[HSE06] ordered CaGa3Si0.5Ge0.5 (Amm2) (remark: doubtful: it includes the strain energy of another functional's geometry): enthalpy of formation = -0.29 eV per atom
[rev-vdW-DF2] Re4S5Se2Te (P3m1): enthalpy of formation = -0.23 eV per atom
[BEEF-vdW] NaBe4As3 (P4/mmm): enthalpy of formation = -0.16 eV per atom
[PBEsol] ilmenite cadmium metastannate (R-3): enthalpy of formation = -1.52 eV per atom
[PET-OMat-S (machine-learned potential)] TiNbCo2Cu (Ama2): enthalpy of formation = -0.14 eV per atom
[MACE-MPA-0 (machine-learned potential)] Ta-Rh compound TaRh5 (Cmmm): enthalpy of formation = -0.37 eV per atom
[LDA] Co-Ru-Ni compound Co4RuNi (P-6m2): enthalpy of formation = 0.09 eV per atom
[PBEsol] potassium palladium oxide (K2PdO2) (Cmc2_1): enthalpy of formation = -1.10 eV per atom
[PBEsol] MgAg2SiSe4 (I-42m): enthalpy of formation = -0.46 eV per atom
[PBEsol] InGaO3 II: enthalpy of formation = -1.79 eV per atom
[PBEsol] iridium nickel silicide (Ir3NiSi2) (Ibam): enthalpy of formation = -0.48 eV per atom
[N12] Y2Pt3PdSn2 (P3m1): enthalpy of formation = -0.99 eV per atom
[r2SCAN] rock-salt germanium(II) sulfide: enthalpy of formation = -0.15 eV per atom; vs expt.: GeS (orthorhombic, Pnma): formation enthalpy -69 kJ/mol, or -0.358 eV/atom
[PET-MAD-S 1.6 (machine-learned potential)] scandium bismuth selenide (ScBi4Se7) (P-3m1) (remark: doubtful: it includes the strain energy of another functional's geometry): enthalpy of formation = -0.68 eV per atom
[r2SCAN] gallium bismuth nitride (Ga4Bi3N) (Pm-3m): enthalpy of formation = 0.69 eV per atom
[r2SCAN+SOC] RuAl2 (Cmcm): enthalpy of formation = -0.69 eV per atom
[AM05] Pd-Al compound Pd4Al (I4/m) (remark: doubtful: it includes the strain energy of another functional's geometry): enthalpy of formation = -0.51 eV per atom
[HSE06] Ru2Si3 (diruthenium trisilicide) (P-3m1) (remark: doubtful: it includes the strain energy of another functional's geometry): enthalpy of formation = -0.49 eV per atom
[LDA] Mg2Zr2PdPtIn2 (P-4m2) (remark: doubtful: it includes the strain energy of another functional's geometry): enthalpy of formation = -0.52 eV per atom
[PBEsol+D3] calcium magnesium antimonide (CaMgSb) (I4/mmm) (remark: doubtful: it includes the strain energy of another functional's geometry): enthalpy of formation = -0.78 eV per atom
[MACE-MPA-0+D3(BJ) (machine-learned potential)] cadmium manganese telluride (CdMnTe2) (Cm): enthalpy of formation = -0.21 eV per atom
[optB88-vdW] LaMnNP (P4/nmm), ferromagnetic (remark: doubtful: it includes the strain energy of another functional's geometry): enthalpy of formation = -1.27 eV per atom
[LDA] Mn-In compound MnIn (P4/mmm) (remark: doubtful: it includes the strain energy of another functional's geometry): enthalpy of formation = 0.46 eV per atom
[PBEsol] Pt-Ni compound PtNi8 (I4/mmm), ferromagnetic: enthalpy of formation = -0.02 eV per atom
[mBEEF] Ga4NP2As (Pmm2): enthalpy of formation = -0.30 eV per atom
[BEEF-vdW] In3B2As4Sb (Cm) (remark: doubtful: it includes the strain energy of another functional's geometry): enthalpy of formation = 0.13 eV per atom
[r2SCAN] Pb3SiSe (Imma): enthalpy of formation = 0.11 eV per atom
[r2SCAN] Nb-Ni compound Nb2Ni (Fmmm): enthalpy of formation = -0.10 eV per atom
[WC] Sr2RhPt3Si4 (P-4m2): enthalpy of formation = -0.98 eV per atom
[RPA@r2SCAN] Ni-In compound Ni2In (P-3m1): enthalpy of formation = -0.06 eV per atom
[PBEsol] Fe6CGe2 (P-62m): enthalpy of formation = -0.08 eV per atom
[r2SCAN] Sc-Ir-Au-Zn compound Sc4IrAu2Zn (R-3m): enthalpy of formation = -0.83 eV per atom